First-principles data

an O vacancy near the interface of SiO2 on Si(110), 3.4 Å into the amorphous SiO2 from interface 2, at a site bonded to 2 Si / DFT-r2SCAN (remark: one site in one model; the carrier is trapped on other atoms nearby; its rebonding leaves an atom further out short of a bond; the same calculation in HSE06 missed its lab check) / effective correlation energy U (charge +1) -1.21 eV
O vacancy near the interfaces of ZrO2 over SiO2 on Si(001), 3.7 Å from the second SiO2/ZrO2 interface, numbered 3, into amorphous ZrO2, 3 Zr bonded / DFT-HSE06 (remark: one site in one model) / net spin moment (charge state +2) 0.00 μB / shortest distance across the vacancy, Zr-Zr (charge state +2) 3.34 Å
gaseous MnCp(CO)(PF3)⁺, quartet, cation of: carbonyl(cyclopentadienyl)(trifluorophosphine)manganese / ωB97X-D3(BJ) (remark: a ground state's spin is unsure) / Hirshfeld charge on the Mn atom 0.22 e / Hirshfeld charge on the cyclopentadienyl ligand 0.32 e / Hirshfeld charge on the carbonyl ligand 0.18 e / Hirshfeld charge on the trifluorophosphine ligand 0.28 e / Hirshfeld spin population on the Mn atom 2.88 / Hirshfeld spin population on the cyclopentadienyl ligand 0.04
argutite (GeO2), substitutional K impurity at the Ge site / DD-RSH-CAM (remark: the host's gap may be too wide) / transition level above valence band (+3/+2) 1.09 eV / transition level below conduction band (+3/+2) 4.10 eV / transition level above valence band (+2/-1) 1.81 eV / transition level below conduction band (+2/-1) 3.38 eV
O vacancy near the interface of SiO2 on Si0.75Ge0.25(001) at the in-plane lattice constant of Si, 5.7 Å into the amorphous SiO2 from interface 1, total charge 0, reaction: Si-Si + a free H atom → Si• + H-Si, or a bridge of H / r²SCAN+rVV10 (remark: one path at one site in one model; the start is hardly a minimum; not checked against measurements) / energy of the initial state relative to the neutral site alone and a free H atom -0.16 eV
F-covered amorphous Al2O3 (7.2 F atoms/nm²), ligand transfer F* + Al(C2H5)3 → C2H5* + AlF(C2H5)2, which hands C2H5 to a top Al atom (originally bonded to 2 O and 2 F), cell area 1.11 nm² / r²SCAN+rVV10 (remark: this method missed its lab check on barriers; a higher saddle may lie on the way; a more strongly bound state lies off this path; one patch of a glass that a learned potential made; the surface is metastable, as it has a lower form) / overall barrier (largest rise from any state to a later one, desorption included) 1.51 eV
interstitial oxygen close to the interface of a HfO2/SiO2 bilayer on (001)-oriented Si0.75Ge0.25 biaxially strained to the Si lattice constant, 0.0 Å into the Si0.75Ge0.25 from interface 1, the upper (001) face of Si0.75Ge0.25 against SiO2, bonded to 2 Si at charge 0, bonded to 2 Si at charge -2 / HISS (remark: one site in one model; shallow levels aren't counted; the defect moves or rebonds away from this site) / stable charge across the gap of Si0.75Ge0.25 0.00 e
a Ge vacancy near the interface of HfO2 on Ge(001), 1.8 Å into the Ge from interface 1, the upper (001) face of Ge against HfO2, at a site bonded to 4 Ge / DFT-HSE06 (remark: one site in one model; one charge is only metastable; the defect moves or rebonds away from this site; includes a wider rearrangement of the stack; this method missed its lab check; includes rebonding) / vertical level above valence band of Ge (charge +4 to +3) 0.89 eV / relaxation energy after the vertical transition (charge +4 to +3) 0.92 eV / mass-weighted displacement ΔQ between the charge states (+4/+3) 11.6 amu^½ Å
WC (tungsten carbide) (P-6m2, hexagonal), Fe diffusion by exchange with a vacancy, substituting for C, as a complex with a vacant C site / optB86b-vdW on r²SCAN geometries (remark: not checked against measurements) / solute-vacancy binding energy (positive if they attract) 1.61 eV
InAl3P4 (indium aluminum phosphide) (P-43m, cubic), substitutional Zn impurity at the In site, alloy with ordered site occupancies / r²SCAN with HSE06 band edges (remark: this method missed its lab check) / highest stable charge 0.00 e / lowest stable charge -1 e
Al(C2H5)2Cl(a) → Al(C2H5)Cl(a) + C2H5(a) at the Al-terminated NiAl(100) surface / harmonic transition-state theory on optB88-vdW//rev-vdW-DF2 (remark: the same calculation in rev-vdW-DF2 missed its lab check on barriers) / log10 of the forward rate constant in s⁻¹ (200 °C) 10.7 / log10 of the forward rate constant in s⁻¹ (300 °C) 11.1 / log10 of the forward rate constant in s⁻¹ (400 °C) 11.3 / log10 of the backward rate constant in s⁻¹ (300 °C, per site at unit coverages) 5.6 / log10 of the reaction probability per collision from the gas (300 °C) 0.0
α-cristobalite SiO2(101) with a single-silanol density of 4.9 nm⁻², band of the bend of OH bonded to Si (the lower in wavenumber of 2 such; one mode per cell) at the reacting site after the step O-HfCl3* + tBuOH → O-HfCl2(OtBu)* + HCl (earlier: HfCl4 binds at O-H and loses Cl as HCl), simulation cell of 1.6 nm² / DFT-PBEsol (remark: not checked against measurements; the product may have lower forms) / infrared intensity (per cell, field normal to the surface) 76 km/mol
dissociation of adsorbed SiH3N(CH3)2 into adsorbed SiH2N(CH3)2 and H on CH2CHCH2-precovered Co/Si-terminated CoSi(100) (3.4 CH2CHCH2/nm²), A = 1.17 nm² / optB88-vdW//rev-vdW-DF2 (remark: the same calculation in rev-vdW-DF2 missed its lab check on clean surfaces' barriers; an adsorbed state may be short-lived; it may split as it lands; the barrier may be too high, as the path starts above the reactants' lowest state; the layer rearranges into a higher form than its reference, and a lower one may exist) / activation barrier from the adsorbed reactant 0.41 eV
(CH3)2NNH2 adsorbed on Rh(111) precovered with 2.5 Me-amd per nm², 1.57 nm² cell, Me-amd: N,N'-dimethylacetamidinate / r²SCAN+rVV10//rev-vdW-DF2 (remark: the same calculation in rev-vdW-DF2 missed its lab check on clean surfaces; the slab's lower magnetic state isn't used; the clean surface's cell may differ in width) / change in adsorption energy from the clean surface (positive if weaker) 0.64 eV
a-InGaZnO (In:Ga:Zn = 5:1:6), In atom (bonded to 6 O at 2.13 to 2.21 Å), sample 6, generated by quenching, no defect introduced / LAK on r²SCAN geometries (remark: such values missed their lab check, which had only other elements; a learned potential made the glass) / quadrupole coupling C_Q of ¹¹⁵In 118 MHz
MgSiO3 in non-crystalline form, one Ar atom, lowest-energy site in one cell, centered 2.56 Å from the nearest atom of the pristine glass, shortest contact Ar–Mg 2.56 Å / rev-vdW-DF2 on r²SCAN+rVV10 geometries (remark: not checked against measurements; a learned potential made the glass; bonds of the glass change) / solution energy (from the free gas, negative if bound) 0.47 eV